With DFT-HSE06, we obtain for LiAl(CN2)2 [Pbcn, no. 60] a computed E_gap of 4.83 eV. With DFT-HSE06, we obtain for NiAs-type magnesium monosulfide a computed E_gap of 4.46 eV. With r2SCAN+rVV10, we obtain for Pr2B4O8ICl [P-1, no. 2] (remark: 4f levels left out) a computed E_gap of 3.22 eV. With DFT-r2SCAN, we obtain for BaGeSb2 [I-42d, no. 122] a computed E_gap of 0.00 eV.